At the rev-vdW-DF2 level, the band of the antisymmetric deformation of CH3 bonded to N (mixed with the antisymmetric deformation of CH3 bonded to C; scissor of CH2 bonded to C and N; 7 modes per cell) at the reacting site after the step Hf(NEtMe)4 → Hf(NEtMe)3* + NEtMe* on bare Ge(100), with buckled dimers (p(2×2)) (1.3 nm² cell) (remark: not checked against measurements; the product may have lower forms) shows an integrated IR absorption intensity per cell, polarised along the surface normal of 5.6 km/mol. According to r2SCAN+rVV10//rev-vdW-DF2, CH2C adsorbed on (110)-oriented, Al/Rh-terminated RhAl after predeposition of 15.8 Al atoms per nm² (lateral cell area: 1.01 nm²) (remark: the same calculation in rev-vdW-DF2 missed its lab check on clean surfaces; the surface itself rearranges) has a formation energy w.r.t. CH4(g) + H2(g) of 2.45 eV and a ΔE_ads relative to the clean surface (positive = weaker adsorption) of -0.47 eV.